RPBE//rev-vdW-DF2 gives Ru(C2H5)Cp(CO)2 adsorbed on Ru(0001) precovered with 10.1 H per nm² (supercell area of 1.59 nm²) (remark: the same calculation in rev-vdW-DF2 missed its lab check on clean surfaces; the search may have missed a lower arrangement of the layer) an adsorption energy (negative if bound) of 0.03 eV and a change in adsorption energy from the clean surface (positive if weaker) of 0.38 eV.
r²SCAN gives polar orthorhombic (Pca21) HfO2 with In on 18.8% of the cation sites and compensating vacancies on 4.69% of the O sites (stress-free, one quasi-random Hf26In6O61 cell, single domain, axis 1 the long one and 3 along the polarization as counted from fluorite) (remark: not checked against measurements; the polar phase is strongly distorted) a piezoelectric constant e31 of -0.65 C/m², a piezoelectric constant e32 of -0.51 C/m², a piezoelectric constant e15 of 0.06 C/m² and a piezoelectric constant e24 of 0.83 C/m².
optB88-vdW//rev-vdW-DF2 predicts that the reaction SiBr* → Br* + Si* on Si-terminated TaSi2(10-12) (remark: the same calculation in rev-vdW-DF2 missed its lab check; the saddle has no imaginary mode on a rigid slab; an earlier saddle may be higher) has an activation barrier from the adsorbed reactant of 0.54 eV.
HSE06 on r²SCAN geometries predicts that a Zn atom (bonded to 4 O at 1.89 to 2.05 Å) (the lower in coupling of 2 such) in low-density amorphous structure of InGaZnO4 at 5.24 grams per cubic centimetre (quenched structure 1, no defects) (remark: such values missed their lab check; a learned potential made the glass) has a quadrupole coupling C_Q of ⁶⁷Zn of 18.0 MHz.
RPBE//rev-vdW-DF2 predicts that the surface reaction AlH3Br* + TaBr4* ⟶ TaHBr4* + AlH2Br* on the Al-terminated Al3Ta(110) slab (remark: this method puts whole depositions too far uphill) has a reaction energy (each species adsorbed separately) of -0.01 eV.
CCSD(T)//PBE0-D3(BJ) predicts that the gas-phase reaction ZnMe(OMe) → ZnHMe + HCHO (remark: not checked against measurements) has a reaction enthalpy at 298 K of 126.1 kJ/mol.
ωB97M(2)//PBE0-D3(BJ) predicts that the gas-phase reaction Si(hmds)(OMe)3 → Si(OMe)3 + hmds (hmds: bis(trimethylsilyl)amido) (remark: not checked against measurements) has a bond dissociation enthalpy at 298 K of 512.5 kJ/mol.
optB88-vdW//rev-vdW-DF2 predicts that Al(N(CH3)2)2F adsorbed on a (100)-oriented, aluminum-terminated RuAl substrate (remark: the same calculation in rev-vdW-DF2 missed its lab check on binding energies) has a harmonic free energy of adsorption at 10 Pa (200 °C) of -1.87 eV, a harmonic free energy of adsorption at 10 Pa (300 °C) of -1.54 eV and a harmonic free energy of adsorption at 10 Pa (400 °C) of -1.21 eV.
ωB97M-V//ωB97X-D3(BJ) gives the reactant complex of the gas-phase reaction Si(OCH3)3(CH2CH2CH3) + B(OH)(OSiH3)2 → Si(OCH3)2(CH2CH2CH3)(OB(OSiH3)2) + CH3OH (singlet; second reactant: a molecular model of boron's hydroxyl; surface modeled: silica) (remark: not checked against measurements) an enthalpy at 298 K relative to the separated reactants of -35.8 kJ/mol.
ωB97M-V//r²SCAN+rVV10 gives Si(NMe2)4 adsorbed on α-cristobalite SiO2(101) with 4.9 single silanols per nm² (molecularly adsorbed at 0.61 per nm²) (remark: the same calculation in r2SCAN+rVV10 missed its lab check) an adsorption energy (negative if bound) of -0.97 eV.
r²SCAN+rVV10 predicts that AlMe3 adsorbed on Si(100)-(2×1), with one H on each dimer atom (coverage 0.85 per nm², intact) (remark: not checked against measurements) has an adsorption energy (against half a free Al2Me6 molecule) of 0.05 eV.
r²SCAN+rVV10 gives the etch step (*Ge)3GeH + HF(g) → (*Ge)3GeF + H2(g) (HF replacing H) on Ge(111) with a monolayer of H (one on each outermost Ge atom) (cell area 1.25 nm²) a change in the cell's outward dipole (at the transition state, from the surface before the step) of -0.15 e Å, a Hirshfeld charge of the reacting Ge atom (at the transition state) of 0.17 e, a Hirshfeld charge of the reacting F atom (at the transition state) of -0.25 e and a change in the cell's outward dipole (after the step, with any gaseous product gone, from the surface before the step) of -0.21 e Å.
r²SCAN+rVV10 gives a surface Rh atom (bonded to 9 Rh, and to Ge of the adsorbate; level with the adsorbate-free surface's top heavy atom) beside reacted GeCl4 (split into Ge (on Rh) and 4 × Cl (on Rh)) on bare Rh(111) (coverage 1.01 per nm²) (remark: other products may be lower) a shortest bond length Rh-Rh of 2.63 Å, a longest bond length Rh-Rh of 2.74 Å and a bond length Rh-Ge (to the adsorbate) of 2.36 Å.
transition-state theory on r²SCAN+rVV10 gives the reaction O-H* + HfCl4 → O-HfCl3* + HCl at a full inhibitor layer of hexanethiol (bound by HexSH + OH* → C6H13S* + H2O; 4.2 per nm²) on amorphous HfO2 surface with an OH density of 6.7 nm⁻² (surface cell area 1.19 nm², p = 10 Pa) (remark: not checked against measurements; from a constrained structure, not a true saddle; one patch of a glass that a learned potential made; the true top may be higher; with estimated vibrations) a log10 of the prefactor of the reaction from the adsorbed state in s⁻¹ (250 °C) of 13.1 and a log10 of the rate constant of the reaction from the adsorbed state in s⁻¹ (250 °C) of 2.4.
r²SCAN predicts that a Zn atom (neighbours O at 1.90, 1.94 and 2.00 Å; H at 1.69 Å; nearest metal Zn at 2.88 Å; 1.69 Å from the defect) at an O vacancy holding one H (charge +1; as H on metal; the missing O was bonded to 3 In and 1 Zn; nearest metals Zn at 1.9 Å, In at 2.2 Å, In at 2.6 Å, In at 2.7 Å and Zn at 2.7 Å) in a-In-Zn-O (cation ratio In:Zn = 1:1) (remark: such values missed their lab check; a learned potential made the glass) has a quadrupole coupling C_Q of ⁶⁷Zn of 16.1 MHz and a field-gradient asymmetry η of 0.21.
r²SCAN ΔSCF on r²SCAN+rVV10 geometries gives a C atom (bonded to O and Co; one of 2 alike) of intact adsorbed Co(CO)3(NO) on clean NiSi(010) surface (indexed in Pnma with b as the shortest axis) (coverage 0.89 × 10¹⁴ cm⁻²) (remark: not checked against measurements; the thin slab distorts; the surface is metastable, as it has a lower form; partly dissociated, with a bond stretched by over 18%; a bond of the surface opens) a core-level C 1s binding-energy shift (relative to C bonded to O and Co in gaseous Co(CO)3(NO), after adding the adsorbate-free surface's work function) of -2.75 eV, an initial-state part of the C 1s shift (relative to C bonded to O and Co in gaseous Co(CO)3(NO), after adding the adsorbate-free surface's work function) of -0.09 eV and a final-state (screening) part of the C 1s shift (relative to C bonded to O and Co in gaseous Co(CO)3(NO), after adding the adsorbate-free surface's work function) of -2.66 eV.
ωB97M-V//ωB97X-D3(BJ) predicts that the gas-phase abstraction Ir(MeCp)(chd) + OH → Ir(cyclo[C(CH2)CHCHCHCH])(chd) + H2O (chd: 1,3-cyclohexadiene) (remark: this method missed its lab check on transition metals' reaction enthalpies) has a reaction enthalpy at 298 K of -100.4 kJ/mol, a Gibbs energy of reaction at 100 °C and 1 bar of -102.9 kJ/mol, a Gibbs energy of reaction at 200 °C and 1 bar of -103.6 kJ/mol, a Gibbs energy of reaction at 300 °C and 1 bar of -104.5 kJ/mol and a Gibbs energy of reaction at 400 °C and 1 bar of -105.4 kJ/mol.
transition-state theory on HSE06-D3(BJ)//r²SCAN+rVV10 predicts that the reaction O-[C3H9Si]* + MoCl5 → O-MoCl4* + [C3H9Si]Cl at a full inhibitor layer of (dimethylamino)trimethylsilane (bound by SiMe3(NMe2) + H* → SiC3H9* + C2H7N; 2.7 per nm²), less one molecule per cell, on amorphous Al2O3 surface with an OH density of 7.2 nm⁻² (surface cell area 1.11 nm², p = 10 Pa) (remark: not checked against measurements; one patch of a glass that a learned potential made; the slab has a lower form; with estimated vibrations) has a log10 of the rate constant of the reaction from the adsorbed state in s⁻¹ (400 °C) of 1.2.
r²SCAN-D4//ωB97X-D3(BJ) predicts that dissociative electron capture by SrCl to give Sr + Cl⁻ in the gas phase (remark: not checked against measurements) has a thermochemical threshold energy at 0 K of 1.04 eV.
HSE06 (partly with r²SCAN force constants) + T-matrix and Boltzmann transport gives an antimony atom occupying a zinc lattice site in ZnO (q = +1, w/o free-carrier scattering, directional avg.) (remark: the same calculation in r2SCAN missed its lab check on dopants that give free carriers; the defect's scattering is probably a little low) a threshold defect concentration (lowering the lattice thermal conductivity at 300 K by 10%) of 2.8e+18 cm⁻³ and a threshold defect concentration (lowering the lattice thermal conductivity at 300 K by 50%) of 6.3e+19 cm⁻³.
transition-state theory on r²SCAN+rVV10 predicts that tricarbonyl(trimethylenemethane)ruthenium adsorbed on a full inhibitor layer of butanethiol (bound by BuSH → C4H9* + S* + ½ H2; 2.7 per nm²), less one molecule per cell, on bare W(110) (1.48 nm² cell, gas at 10 Pa) (remark: not checked against measurements; the inhibitors move aside, over an unknown barrier; with estimated vibrations) has a log10 of the equilibrium fractional coverage by the intact molecule, ignoring reactions (250 °C) of 0.0.
HSE06-D3//r²SCAN+rVV10 gives HfF4 adsorbed on bare Cu2O(111) (coverage 0.81 per nm², intact) (remark: not checked against measurements; distant slab atoms move, so it may depend on the cell's size; the surface is metastable, as it has a lower form) an adsorption energy (negative if bound) of -2.45 eV.
DD-RSH-CAM gives a cobalt atom occupying a silicon lattice site in 4H-SiC (P6_3mc) (site 2b, first coordination shell 4 × C, average site–C distance 1.89 Å) (remark: this method missed its lab check) a highest stable charge of 1 e and a lowest stable charge of -2 e.
r²SCAN on r²SCAN+rVV10 geometries predicts that an O atom (bonded to C, and to Si of the surface; O-C 1.39 Å, O-surface Si 1.75 Å) of intact adsorbed W(CO)6 on pristine CoSi2(111) terminated by a complete Si–Co–Si triple layer (coverage 0.91 × 10¹⁴ cm⁻²) (remark: partly dissociated, with a bond stretched by over 18%; at best metastable, as a reacted form is lower) has a Bader charge of O (ground state) of -1.32 e, a Bader charge of O (with the core hole, counting its charge) of -0.83 e and an adsorbate's gain of Bader electrons with the core hole (which overstates the charge transfer) of 0.73.
PBEsol on rescaled r²SCAN geometries gives the V_Al–F complex in ScAl (Pm-3m) (F adjacent to 1 Al and 4 Sc, including the cost of creating the Al vacancy, relative to gas-phase F2 and pure aluminum) (remark: not checked against measurements) a solution energy (without zero-point energy) of -2.66 eV and a solution energy (with zero-point energy from r2SCAN) of -2.64 eV.
r²SCAN+rVV10 predicts that NH3 on the unpassivated (111) face of bixbyite-phase In2O3 (molecularly adsorbed at 0.56 per nm²) has an adsorption energy (negative if bound) of -1.10 eV.
collision-limit rate theory on PBE0-D3(BJ)//ωB97X-D3(BJ) predicts that the gas-phase silylation ScBr3 + SiH4 → Sc(SiH3)Br2 + HBr (remark: not checked against measurements; no saddle was found, and the real rate may be far lower) has a log10 of an upper bound on the rate constant in cm³ molecule⁻¹ s⁻¹ (100 °C, high-pressure limit) of -38.1, a log10 of an upper bound on the rate constant in cm³ molecule⁻¹ s⁻¹ (200 °C, high-pressure limit) of -31.7, a log10 of an upper bound on the rate constant in cm³ molecule⁻¹ s⁻¹ (300 °C, high-pressure limit) of -27.5 and a log10 of an upper bound on the rate constant in cm³ molecule⁻¹ s⁻¹ (400 °C, high-pressure limit) of -24.6.
scalar-relativistic r²SCAN gives an isolated pair of neutral B and Nb atoms (lowest electronic state found) an energy of the next electron configuration found above the lowest (0.6 Å apart) of 0.73 eV, an energy of the next electron configuration found above the lowest (0.7 Å apart) of 0.75 eV, an energy of the next electron configuration found above the lowest (0.8 Å apart) of 0.75 eV, an energy of the next electron configuration found above the lowest (0.9 Å apart) of 0.75 eV, an energy of the next electron configuration found above the lowest (1 Å apart) of 0.06 eV and an energy of the next electron configuration found above the lowest (1.2 Å apart) of 0.77 eV.
r²SCAN+rVV10//rev-vdW-DF2 gives SiHI3_ad → SiHI2_ad + I_ad on RhSi(011) (MnP-type, Si-terminated, axes b < a < c) (remark: not checked against measurements) a reaction energy (each species adsorbed separately) of -1.89 eV.
r²SCAN gives interstitial hydrogen neighboring interstitial hydrogen in monoclinic ZrO2 (charge 0, C1 symmetry, atom: the other of the defect's two H, with 1 H and 2 Zr as neighbours) an on-site force constant (stiffest axis, with all other atoms held) of 34.5 eV/Å², an on-site force constant (middle axis, with all other atoms held) of 5.34 eV/Å², an on-site force constant (softest axis, with all other atoms held) of 1.41 eV/Å² and a harmonic zero-point energy with H less that with D of 76 meV.
PBEsol ΔSCF on r²SCAN+rVV10 geometries predicts that an O atom (in C4O4W; bonded to C; O-C 1.17 Å) of reacted W(CO)6 (split into C4O4W (on Ir and O) and 2 × CO (on Ir)) on O-covered Ir(111) (0.25 ML, fcc sites, 2×2) (coverage 0.98 × 10¹⁴ cm⁻²) (remark: its lab check passed, but had no case like this; other products may be lower) has a core-level O 1s binding energy (from the Fermi level, calibrated to one measured line) of 530.81 eV.
rev-vdW-DF2 predicts that *CH3CH(CH2)OH → *CH3C(CH2)OH + *H over Co(0001) (remark: this method missed its lab check) has an activation barrier from the adsorbed reactant of 0.20 eV.